DFT results

zinc-blende aluminum arsenide (space group F-43m, no. 216), germanium substitutional on arsenic (Ge_As), net charge: +1, unpaired electrons: 2, free-carrier scattering omitted by r²SCAN + T-matrix and Boltzmann transport (remark: this method missed its lab check on dopants that give free carriers; the defect's scattering is probably a little low; leaves out scattering by the defect's spin or reorientation; rough, as its electronic state depends on the k-points; sensitive to a small gap between the defect's levels) -> threshold defect concentration (lowering the lattice thermal conductivity at 300 K by 10%) 3e+18 cm⁻³, threshold defect concentration (lowering the lattice thermal conductivity at 300 K by 50%) 3.9e+19 cm⁻³
hexagonal gallium nitride, sodium interstitial (Na_i), +1 charge state, excluding phonon scattering by free carriers, isotropic average by r²SCAN + T-matrix and Boltzmann transport (remark: this method missed its lab check on dopants that give free carriers; the defect's scattering is probably a little low) -> threshold defect concentration (lowering the lattice thermal conductivity at 300 K by 10%) 8.7e+18 cm⁻³, threshold defect concentration (lowering the lattice thermal conductivity at 300 K by 50%) 2e+20 cm⁻³
α-alumina, hafnium substitutional on aluminum (Hf_Al), -1 charge state, excluding phonon scattering by free carriers, isotropic average by PBEsol (partly with r²SCAN force constants) + T-matrix and Boltzmann transport (remark: the same calculation in r2SCAN missed its lab check on dopants that give free carriers; the defect's scattering is probably a little low; may not be converged in the phonon mesh) -> threshold defect concentration (lowering the lattice thermal conductivity at 300 K by 10%) 9.9e+18 cm⁻³, threshold defect concentration (lowering the lattice thermal conductivity at 300 K by 50%) 1.7e+20 cm⁻³
w-indium nitride, hafnium substitutional on indium (Hf_In), +1 charge state, excluding phonon scattering by free carriers, isotropic average by r²SCAN + T-matrix and Boltzmann transport (remark: this method missed its lab check on dopants that give free carriers; the defect's scattering is probably a little low) -> threshold defect concentration (lowering the lattice thermal conductivity at 300 K by 10%) 3.9e+19 cm⁻³, threshold defect concentration (lowering the lattice thermal conductivity at 300 K by 50%) 4.9e+20 cm⁻³
periclase (magnesium oxide), hafnium substitutional on magnesium (Hf_Mg), +1 charge state with 1 unpaired e⁻, excluding scattering by free carriers by r²SCAN + T-matrix and Boltzmann transport (remark: this method missed its lab check on dopants that give free carriers; the defect's scattering is probably a little low; leaves out scattering by the defect's spin or reorientation) -> threshold defect concentration (lowering the lattice thermal conductivity at 300 K by 10%) 1.2e+19 cm⁻³, threshold defect concentration (lowering the lattice thermal conductivity at 300 K by 50%) 1.9e+20 cm⁻³
zinc-blende ZnSe, fluorine substitutional on selenium (F_Se), off-centre F configuration with q = +1, phonon–electron scattering omitted by r²SCAN + T-matrix and Boltzmann transport (remark: this method missed its lab check on dopants that give free carriers; the defect's scattering is probably a little low; rough, as a distortion around the defect is nearly unstable) -> threshold defect concentration (lowering the lattice thermal conductivity at 300 K by 10%) 5.4e+18 cm⁻³, threshold defect concentration (lowering the lattice thermal conductivity at 300 K by 50%) 8.8e+19 cm⁻³
bixbyite In2O3 (space group Ia-3), interstitial Na, charge +1, no free-carrier scattering by r²SCAN + T-matrix and Boltzmann transport (remark: this method missed its lab check on dopants that give free carriers; the defect's scattering is probably a little low) -> threshold defect concentration (lowering the lattice thermal conductivity at 300 K by 10%) 1.2e+20 cm⁻³